DFT results

amorphous HfO2 with 6.7×10¹⁴ OH/cm², reaction RuCpEt(CO)2 → Ru(C5H5)(CO)2* + Et* (RuCpEt(CO)2 = dicarbonyl(cyclopentadienyl)(ethyl)ruthenium), 1.19 nm² cell, gas at 10 Pa / transition-state theory on rev-vdW-DF2//r2SCAN+rVV10 (remark: this method missed its lab check on sticking probabilities; a lower path may exist; a structure isn't fully relaxed; one patch of a glass that a learned potential made; the saddle may be that of another motion; with estimated vibrations) / log10 k_fwd (k_fwd in s⁻¹, adsorbed reactant) at 250 °C: -10.4